Computed values

1. SnGe6As (P-3m1): r²SCAN V/N 24.1 Å³/atom